Computed values

La2BiSb in R-3m by r2SCAN+rVV10 → total solar absorptance of an opaque surface 61 %, visible transmittance T<sub>vis</sub> at a film thickness of 10 nm 38 %, width of the hyperbolic frequency range 0.00 eV, mean imaginary part of the interband dielectric function from 800 to 2500 nm 11
SrYScTe<sub>4</sub> in No. 10 by r2SCAN+rVV10 → shear modulus of elasticity 23.4 GPa, Young's modulus E 57.8 GPa, Poisson's ratio (μ) 0.23, mass density 5.08 g/cm3, modulus of hydrostatic compression 35.6 GPa, universal anisotropy factor A<sub>U</sub> 0.69
Y<sub>2</sub>Zn<sub>16</sub>Ga in No. 160 by r²SCAN → interband imaginary permittivity ε″ at 3 eV 22, interband imaginary permittivity ε″ at 5 eV 5.1
Na3In2CrO6 in C2/m by r2SCAN+U → V/N 11.7 A^3/atom
Lu<sub>2</sub>Co<sub>3</sub>Ga<sub>9</sub> in No. 63 by r²SCAN → D(E<sub>F</sub>) 0.34 per eV per atom
Sr<sub>2</sub>PdO<sub>4</sub> in No. 139 by r²SCAN → zz component of the Sr electric-field-gradient tensor in its principal axis system -3.22 ×10²¹ V/m², EFG asymmetry parameter η at the Sr site 0.00, Sr quadrupolar coupling constant C<sub>Q</sub> (absolute value) 23.8 MHz, highest zero-field quadrupole resonance frequency of the Sr nuclei 3.96 MHz
SrSn2Te3 in Pmc21 by HSE → calculated minimum direct band gap 0.91 eV, bandgap calculated with spin–orbit coupling (SOC) 0.82 eV, calculated E<sub>g</sub>^dir (with SOC) 0.86 eV
Ag<sub>3</sub>Sc<sub>3</sub>TiTe<sub>8</sub> in No. 166 by r2SCAN+rVV10 → zz component of the Ag electric-field-gradient tensor in its principal axis system 0.82 ×10²¹ V/m², EFG asymmetry parameter η at the Ag site 0.76, zz component of the Sc electric-field-gradient tensor in its principal axis system -0.65 ×10²¹ V/m², EFG asymmetry parameter η at the Sc site 0.20, Sc quadrupolar coupling constant C<sub>Q</sub> (absolute value) 3.44 MHz, highest zero-field quadrupole resonance frequency of the Sc nuclei 0.734 MHz